{"formula": "2H-ZnS", "xc": "vdW-DF-cx", "computed Eg (direct) [eV]": 2.17, "experiment": "band gap = 3.91 eV (2H, 2 K, gap at Gamma)"}
{"formula": "spinel Sn₃N₄", "case": "on the r2SCAN structure", "xc": "CAM-B3LYP", "computed Eg (direct) [eV]": 4.47, "experiment": "band gap = 1.55 eV (γ, spinel)"}